DFT results

[r2SCAN+rVV10] monoclinic BaAu2GeTe2Se2 (C2, monoclinic) (remark: elastically unstable): density = 6.99 g/cm³
[r2SCAN+rVV10] TlBCl4 (P-421c): density = 3.78 g/cm³